With r²SCAN+rVV10, we obtain for C9H11NOS (space group P-1, No. 2) a zz component of the O electric-field-gradient tensor in its principal axis system of -15.6 ×10²¹ V/m², an EFG asymmetry parameter η at the O site of 0.18, a size of the O NMR quadrupolar coupling C_Q of 9.64 MHz, a maximum oxygen nuclear quadrupole resonance (NQR) frequency of 2.87 MHz, a zz component of the N electric-field-gradient tensor in its principal axis system of -7.65 ×10²¹ V/m² and an EFG asymmetry parameter η at the N site of 0.44.

With DFT (r2SCAN), we obtain for RbBa2Os3O12 (space group R-3m, No. 166) a zz component of the Rb electric-field-gradient tensor in its principal axis system of -0.72 ×10²¹ V/m², an EFG asymmetry parameter η at the Rb site of 0.00, a size of the Rb NMR quadrupolar coupling C_Q of 2.33 MHz, a maximum rubidium nuclear quadrupole resonance (NQR) frequency of 1.16 MHz, a zz component of the Ba electric-field-gradient tensor in its principal axis system of -6.79 ×10²¹ V/m² and an EFG asymmetry parameter η at the Ba site of 0.00.

Calculations on BYNO (space group C2/m, No. 12) with DFT (r2SCAN) yield a zz component of the Nb electric-field-gradient tensor in its principal axis system of 0.31 ×10²¹ V/m², an EFG asymmetry parameter η at the Nb site of 0.65, a size of the Nb NMR quadrupolar coupling C_Q of 2.40 MHz and a maximum niobium nuclear quadrupole resonance (NQR) frequency of 0.386 MHz.

Calculations on Sc3Hf2Zn3 (space group Immm, No. 71) with DFT (r2SCAN) yield a zz component of the Hf electric-field-gradient tensor in its principal axis system of -16.1 ×10²¹ V/m², an EFG asymmetry parameter η at the Hf site of 0.94, a size of the Hf NMR quadrupolar coupling C_Q of 1314 MHz and a maximum hafnium nuclear quadrupole resonance (NQR) frequency of 255 MHz.

Calculations on Nb12AlSn3 (space group Pmmm, No. 47) with DFT (r2SCAN) yield a zz component of the Al electric-field-gradient tensor in its principal axis system of -0.43 ×10²¹ V/m², an EFG asymmetry parameter η at the Al site of 0.03, a size of the Al NMR quadrupolar coupling C_Q of 1.53 MHz and a maximum aluminum nuclear quadrupole resonance (NQR) frequency of 0.460 MHz.

With r²SCAN+rVV10, we obtain for Y2InP (space group R-3m, No. 166) a zz component of the Y electric-field-gradient tensor in its principal axis system of 1.02 ×10²¹ V/m², an EFG asymmetry parameter η at the Y site of 0.00, a zz component of the In electric-field-gradient tensor in its principal axis system of -27.3 ×10²¹ V/m², an EFG asymmetry parameter η at the In site of 0.00, a size of the In NMR quadrupolar coupling C_Q of 510 MHz and a maximum indium nuclear quadrupole resonance (NQR) frequency of 84.9 MHz.

With DFT (r2SCAN), we obtain for NaAgZnCl4 (space group Imma, No. 74) a zz component of the Zn electric-field-gradient tensor in its principal axis system of -0.074 ×10²¹ V/m², an EFG asymmetry parameter η at the Zn site of 0.57, a size of the Zn NMR quadrupolar coupling C_Q of 0.219 MHz and a maximum zinc nuclear quadrupole resonance (NQR) frequency of 0.062 MHz.

With DFT (r2SCAN), we obtain for La2TiIr4Si3 (space group P-4m2, No. 115) a zz component of the La electric-field-gradient tensor in its principal axis system of -6.51 ×10²¹ V/m², an EFG asymmetry parameter η at the La site of 0.93, a size of the La NMR quadrupolar coupling C_Q of 32.4 MHz, a maximum lanthanum nuclear quadrupole resonance (NQR) frequency of 6.31 MHz, a zz component of the Ti electric-field-gradient tensor in its principal axis system of 2.58 ×10²¹ V/m² and an EFG asymmetry parameter η at the Ti site of 0.00.

Calculations on Nb4FeSi (space group P4/mcc) with DFT (r2SCAN) yield a zz component of the Si electric-field-gradient tensor in its principal axis system of 3.68 ×10²¹ V/m² and an EFG asymmetry parameter η at the Si site of 0.00.

Calculations on Ca2NiAl4Sn2 (space group I4/mmm, No. 139) with DFT (r2SCAN) yield a zz component of the Sn electric-field-gradient tensor in its principal axis system of 2.18 ×10²¹ V/m² and an EFG asymmetry parameter η at the Sn site of 0.00.

With DFT (r2SCAN), we obtain for Zn3BeS4 (space group R3m, No. 160) a zz component of the Be electric-field-gradient tensor in its principal axis system of -0.115 ×10²¹ V/m², an EFG asymmetry parameter η at the Be site of 0.00, a size of the Be NMR quadrupolar coupling C_Q of 0.147 MHz and a maximum beryllium nuclear quadrupole resonance (NQR) frequency of 0.074 MHz.

Calculations on Ba2GeSi3O10 (space group P21) with DFT (r2SCAN) yield a zz component of the Ge electric-field-gradient tensor in its principal axis system of -10.2 ×10²¹ V/m², an EFG asymmetry parameter η at the Ge site of 0.09, a size of the Ge NMR quadrupolar coupling C_Q of 48.5 MHz and a maximum germanium nuclear quadrupole resonance (NQR) frequency of 8.08 MHz.